Calculated properties

MnGeO₂ (Cmc2₁), (010)-plane biaxial strain: -2% by r2SCAN+rVV10 → mean electron effective mass 0.82 electron masses
H₄SnNI₃ (R3) by r²SCAN → mean electron effective mass 0.46 electron masses
Ba2Sr2Se3Te (I4/mmm), at 2 GPa by HSE → mean electron effective mass 0.37 electron masses
magnesium metagermanate (P2₁/m), +3% [010] uniaxial strain, lateral dimensions fixed by LMBJ → mean electron effective mass 0.52 electron masses
sodium disulfide (Cmce), +1.5% [100]/[010] shear strain by r²SCAN (remark: doubtful: it relaxed to a cell whose proportions differ from the given one's by over 8%) → mean electron effective mass 0.64 electron masses
ScAl₃N₄ (R3m), (112̄0)-plane biaxial strain: -2.25% by AK13 (remark: doubtful) → mean electron effective mass 1.71 electron masses
rhombohedral perovskite potassium niobate, -4.5% (112̄0) biaxial strain, out-of-plane dimension fixed by SCAN+rVV10 → mean electron effective mass 0.42 electron masses
NaLiZnTe₂ (P3m1), (0001)-plane biaxial strain: -1.5% by HSE → mean electron effective mass 0.15 electron masses
CoRh₃Bi₄S₄ (R3) by rSCAN (remark: doubtful) → mean electron effective mass 0.60 electron masses
CsKCa2P2 (P4mm) by MVS (remark: doubtful) → mean electron effective mass 0.36 electron masses
mercuric oxide (P3₂21), +2% [112̄0] uniaxial strain, lateral dimensions fixed by HSE06+D3 → mean electron effective mass 1.18 electron masses
Rb₃SbF₆ (R3) by GGA-PBEsol → mean electron effective mass 2.03 electron masses
Cd₂HfZrN₄ (P2/m), same cell size and shape as Mg₂HfZrN₄ by GGA-PBEsol (remark: doubtful) → mean electron effective mass 0.94 electron masses
Mg₂Be₃SSe₄ (R3m) by r²SCAN → mean electron effective mass 0.39 electron masses
magnesium sulfide (P3m1) by r²SCAN → mean electron effective mass 0.28 electron masses
KTlCdSnS₄ (I222) by GGA-PBEsol (remark: doubtful) → mean electron effective mass 0.60 electron masses